Computed values

The etch step (*O)3Si(OCH3) + H2O(g) → (*O)3Si(OH) + CH3OH(g) (H2O replacing OCH3) on α-SiO2 (cristobalite) (101) functionalized with 4.9 OCH3 groups per nm² (cell area 1.63 nm²) was studied in r2SCAN+rVV10, where its theoretical energy gap Eg of the thin slab with its surface states prior to the reaction equals 6.24 eV, its theoretical E_gap (thin slab, incl. surface states, TS) equals 6.13 eV and its theoretical thin-slab band gap including surface states after the reaction step and removal of any gaseous product equals 6.19 eV.